* monoclinic Ce2LaLi3S6 (C2/m): r2SCAN total magnetic moment per atom 0.17 μB/atom